Computed values

- Al<sub>3</sub>Ni<sub>2</sub>V [P4/mmm], neutral aluminum-site vacancy (13-fold site), relative to the pure elements, supercell of 24 atoms: DFT (PBEsol) formation energy 3.0 eV
- Ni<sub>2</sub>PdCoFe<sub>4</sub>(100) surface [I4mm], slab thickness = 9.0 Å: r2SCAN meta-GGA work function 4.6 eV